r²SCAN+rVV10 predicts that La$_3$SiTe$_2$ (Fddd, no. 70) has an electric field gradient V$_{zz}$ at Si of 0.25 ×10²¹ V/m² and an EFG asymmetry parameter η at the Si site of 0.04.